## bare rutile TiO2(110), ordered monolayer of the carboxylic acid C5H10O2 (R-COOH → RCOO* + H*, R = butyl, H* on a surface anion)
r2SCAN+rVV10 on rev-vdW-DF2 geometries results
remark: this kind of calculation missed its lab check; sensitive to the slab's thickness; at one density or more, not every molecule is bonded to the surface; at one density or more, protons moved, so the layer isn't quite the equation's product
packing density with the lowest energy per molecule among 2.61, 3.49 and 5.23: 2.61 molecules/nm²

## c-elemental silicon, Al(Si)-Si(i) associate, overall spin moment 1 μB when the defect charge is +2, 0 μB when it is +1
r2SCAN + one-dimensional multiphonon theory with HSE06 coupling results
remark: it has rearranged away from the named sites; one charge would lose its carrier to a band; other routes probably dominate; such values missed their lab check badly, and real capture can be far faster
σp (direct multiphonon, 300 K, q = +1): 2.1e-22 cm²

## amorphous Ga2O3 (a-Ga2O3), O atom (bonded to 3 Ga at 1.80 to 2.13 Å), quenched structure 8, no defects
LAK on r2SCAN geometries results
remark: such values missed their lab check; a learned potential made the glass; the sign means little, as η is near 1
¹⁷O quadrupole coupling constant (C_Q): 4.78 MHz

## a-InGaZnO4 cooled at a rate of 270 × 10¹² K/s, In atom (neighbours O at 2.12, 2.14, 2.16, 2.19, 2.27 and 2.34 Å; nearest metal Zn at 2.89 Å; 4.63 Å from the defect) at an O vacancy with one H 3.0 Å away (charge 0; as H on metal; the missing O was bonded to 1 In, 1 Ga and 1 Zn; the metals nearest to the vacant site are Zn at 1.7 Å, In at 2.1 Å, Ga at 2.5 Å, Zn at 3.2 Å and Zn at 3.5 Å)
LAK on r2SCAN geometries results
remark: not checked against measurements; a learned potential made the glass; the isotropic part lacks core polarization; this form is never the stable one in HSE06
A_iso(¹¹⁵In): 42.2 MHz
principal ¹¹⁵In hyperfine coupling constant of least magnitude: 41.6 MHz
A_mid(¹¹⁵In) (hyperfine principal value of intermediate magnitude): 42.0 MHz
¹¹⁵In hyperfine interaction along the principal axis of strongest coupling: 43.1 MHz

## gas-phase protonolysis WOF4 + CH3C(O)OH → WO(CH3C(O)O)F3 + HF
collision-limit rate theory on PBE0-D3(BJ)//ωB97X-D3(BJ) results
remark: the same calculation in ωB97M-V missed its lab check on rates; no saddle was found, and the real rate may be far lower; a second search found a slower path, over a saddle
upper-bound log₁₀[k∞(100 °C)/(cm³ molec⁻¹ s⁻¹)]: -11.5
upper-bound log₁₀[k∞(200 °C)/(cm³ molec⁻¹ s⁻¹)]: -11.3
upper-bound log₁₀[k∞(300 °C)/(cm³ molec⁻¹ s⁻¹)]: -11.1
upper-bound log₁₀[k∞(400 °C)/(cm³ molec⁻¹ s⁻¹)]: -11.0

## amorphous GeSe, reaction Ge-Se + CH3OH → Ge-OCH3 + H-Se of one molecule with one Ge-Se bond, at one 2.41 Å bond picked for a low transition state and for a low product, with the attacked Ge bonded to 1 Se and 3 Ge, and the leaving Se to 2 Ge at an angle of 113° to the bond
transition-state theory on r2SCAN+rVV10 results
remark: not checked against measurements; a learned potential made the glass; the attacked bond doesn't fully break; no tunnelling or back reaction
log10(A/s⁻¹) at 900 °C (ZPE term included in A): 13.2

## CoSi2(111) with Si–Co–Si trilayer termination and 12.8 O atoms nm⁻² adsorbed on the initially clean surface, lateral cell area of 1.10 nm²
r2SCAN+rVV10 results
remark: a rebuilt layer, which a real surface needn't reach; from a provisional projection
ICOHP(O-Si), mean for added O bonded to 2 Si: -8.52 eV
mean ICOBI per O–Si bond, added O with 2 Si neighbours: 0.76

## vacuum-separated HfO2 (011) slab containing 8 cation planes and constructed from the non-centrosymmetric orthorhombic structure (space group Pca2_1), polar c axis, 1 O replaced by N on the positive surface and 1 by F on the negative surface per 37 Å² cell
r2SCAN+rVV10 results
remark: not checked against measurements; the bare film is only metastable
energy change from the bare film (per pair of charges put on the faces, taking up HF and NH3 and giving off H2O, negative if favorable): -0.107 eV
shift in bulk-based ionization potential from the bare-slab value (averaged over both surfaces): 0.20 eV

## a single Mn adatom on bare TaC(100)
transition-state theory on rev-vdW-DF2 with r2SCAN+rVV10's prefactor results
remark: the same calculation in r2SCAN+rVV10 missed its lab check on barriers
per-path rate constant for hopping in the lowest-barrier direction at 25 °C: 4.9e+08 s⁻¹
per-path rate constant for hopping in the lowest-barrier direction at 100 °C: 2.2e+09 s⁻¹
per-path rate constant for hopping in the lowest-barrier direction at 250 °C: 1.2e+10 s⁻¹
per-path rate constant for hopping in the lowest-barrier direction at 400 °C: 3e+10 s⁻¹

## ZrO2:La,Ta (6.25 and 6.25 cat%, respectively) in the monoclinic P21/c phase, Zr28La2Ta2O64 SQS supercell, one configuration, matched to the polar phase's (001) plane at 0% biaxial strain, own lowest-energy orientation
r²SCAN results
remark: not checked against measurements
energy above the polar Pca2_1 film: -25.3 meV per formula unit

## Cu2Al3 (space group P-3m1), free-standing 1.06 nm diameter [2-1-10] nanowire, 25 atoms per repeat, as Al15Cu10, in a competing nonmagnetic state
r²SCAN results
remark: not relaxed again in its lowest spin state; the magnetic state may be spurious
E − E_ref per 25-atom cell (ref. = spin state with local moments up to 0.08 μB and a summed moment of 0.03 μB): 0.039 eV

## bare Ag(111) surface, ordered monolayer of the phosphonic acid C12H27O3P (R-PO(OH)2 → RPO3* + H2, R = dodecyl)
BEEF-vdW on rev-vdW-DF2 geometries results
remark: this kind of calculation missed its lab check
packing density with the lowest energy per molecule among 3.47, 3.97 and 4.63: 3.47 molecules/nm²

## (01-12) GaF3 with one additional GaF3 unit, added Ga atom (originally bonded to 6 F) carrying 2 C2H5 (the surface has 2 F fewer), lateral cell area of 2.01 nm²
r2SCAN+rVV10 results
atomic charge of Ga from Bader analysis: 1.48 e
total Bader charge of the ligands: -0.61 e
outward displacement Δz of the gallium atom: 0.98 Å
smallest bond length linking the gallium atom to the surface: 1.99 Å
number of bonds still linking the Ga atom to the surface: 2

## fluorinated m-HfO2(-111), F areal density 18.3 × 10¹⁴ cm⁻², reaction Hf(OCH3)4* → Hf vacancy + Hf(OCH3)4(g) at a top Hf atom (originally bonded to 6 F; already out on the surface, 6.3 Å from its lattice site), on a reconstructed surface, cell area 1.31 nm²
RPBE//r2SCAN+rVV10 results
remark: not checked against measurements; includes a rearrangement of the surface; the surface has many rebuilt forms, and lower ones may exist; the surface is metastable, as it has a lower form
E_des(etch product): -0.33 eV

## cubic yttrium sesquioxide (space group Ia-3), Ca(Y)-Hf(Y) associate, charge +1, spin 1/2, on the Y site with 6 O at a mean 2.28 Å and the Y site with 6 O at a mean 2.28 Å, about C1 symmetry, nucleus: Y with 6 O at 2.17 to 2.53 Å, 2.53 Å from the atom with the most spin
HSE results
spin density integrated over the atom's Voronoi cell: -0.002 electrons
s-orbital spin population in the atom's PAW sphere: -0.002 electrons
p contribution to the site's PAW-sphere spin magnetisation: 0.004 electrons
d contribution to the site's PAW-sphere spin magnetisation: -0.005 electrons
Nf↑ − Nf↓ in the atom's PAW sphere: 0.004 electrons

## aqueous cleavage of the Sn-O bond of Sn(OH)3-OZn(OH)(H2O)2 (a cluster model of an oxide of In, Ga, Zn or Sn, such as IGZO or ITO) by acid hydrolysis with H3O⁺, 3 extra explicit H2O, [etchant] = 1 M, hydrolysis pathway
LC-ωPBE-D3(BJ)/SMD//B3LYP-D4 results
remark: this method missed its lab check; the change with temperature is unreliable; the metal has fewer neighbors than in many solids, so may react far more easily than its film; the metal may hold too few waters; ωB97M-V's barriers on metals are below measured ones; forms with a further bridge, which can be much lower, were left out
base-10 logarithm of the per-bond Eyring rate in s⁻¹ at 80 °C and an etchant concentration of 1 mol L⁻¹: 5.3
base-10 logarithm of the per-bond Eyring rate in s⁻¹ at 160 °C and an etchant concentration of 1 mol L⁻¹: 6.5

## amorphous Ga-Zn oxide (Ga:Zn = 2:1), H atom (of a hydroxyl; nearest O at 0.979 and 2.10 Å; its O has Ga at 1.87 Å (which has 4 O), Zn at 2.06 Å (4 O), Ga at 2.32 Å (6 O)) at an O vacancy holding two H (charge +2; as one H on metal and a hydroxyl; the missing O was bonded to 2 Ga and 1 Zn; nearest metals Ga at 1.7 Å, Zn at 2.0 Å, Ga at 2.5 Å, Zn at 2.9 Å and Ga at 3.1 Å)
HSE06 on r2SCAN geometries results
remark: such values missed their lab check, which had only other elements; a learned potential made the glass; includes a lasting rearrangement of the glass
²H QCC (C_Q): 0.256 MHz
EFG asymmetry parameter η: 0.02

## amorphous multicomponent oxide with In, Ga and Zn cations in a mole ratio of 3:1:1, O atom (bonded to 2 In and 2 Zn at 1.94 to 2.32 Å), quenched structure 5, no defects
r2SCAN with semicore states results
remark: such values missed their lab check; a learned potential made the glass
¹⁷O quadrupole coupling constant (C_Q): -1.77 MHz

## amorphous In-Ga-Zn oxide (In:Ga:Zn = 1:3:6), O atom (bonded to 1 In and 4 Zn; 3.61 Å from the defect) at interstitial H (charge +1; as a hydroxyl; nearest metals Ga at 2.4 Å, Ga at 2.5 Å, Zn at 2.6 Å, Zn at 2.7 Å and Ga at 2.9 Å)
r²SCAN results
remark: not checked against measurements; a learned potential made the glass; without the cell's charged background, about 0.2 eV higher per unit of positive charge; with the core hole its sign may differ
initial-state O 1s core-level binding energy shift relative to the O average in the defect-free film: 0.46 eV
defect-induced initial-state shift in the O 1s binding energy of the same atom: 0.06 eV

## pristine (0001) facet of β-phase Si3N4, Cl atom (bonded to Ta; Cl-Ta 2.22 Å) of intact adsorbed TaCl5, adsorption density 0.67 nm⁻²
HSE06 ΔSCF on r2SCAN+rVV10 geometries results
remark: its lab check passed, but had no case like this; the surface is metastable, as it has a lower form; partly dissociated, with a bond stretched by over 18%; less sure, as electrons probably drifted into a level that the hole pulls down
Cl 2p3/2 core-level binding energy (CLBE, from the surface's pre-adsorption vacuum level, aligned to one measured peak): 205.59 eV

## bare Ir(111) surface, ordered monolayer of the phosphonic acid C12H24F3O3P (R-PO(OH)2 → RPO3H* + ½ H2, R = 12,12,12-trifluorododecyl), grafting density 4.49 molecules/nm², 2 per simulation cell
r2SCAN+rVV10 on rev-vdW-DF2 geometries results
remark: this kind of calculation missed its lab check; such changes were mostly too negative
ΔΦ: -0.32 eV

## gas-phase dissociative electron attachment e⁻ + GeCl3(OMe) → GeCl3⁻ + OCH3
CCSD(T)//ωB97X-D3(BJ) results
remark: not checked against measurements
thermodynamic threshold (T = 0 K): -0.03 eV

## the reaction Al(N(CH3)2)(dmap)* → Al(dmap)* + N(CH3)2* on Al/Cu-terminated θ-CuAl2(101), dmap: 1-dimethylamino-2-propoxide
rev-vdW-DF2 results
remark: this method puts whole depositions too far uphill
reaction energy relative to isolated adsorbed species, without coadsorbate interactions: 0.02 eV

## free-standing GeO2 in the rutile structure (P42/mnm, (110) slab, thickness = 4 cation layers), 2×1 supercell, on each face 1 × (3 O → 2 N) per 36 Å²
r2SCAN+rVV10 results
remark: not checked against measurements
mean d(M–N_3c) at the surface: 1.87 Å
mean Bader charge of 3-coordinate nitrogen at the surface: -1.50 e
mean d(M–O_2c) at the surface: 1.80 Å
mean Bader charge of 2-coordinate oxygen at the surface: -1.20 e
mean d(M–O_3c) at the surface: 1.94 Å
mean Bader charge of 3-coordinate oxygen at the surface: -1.27 e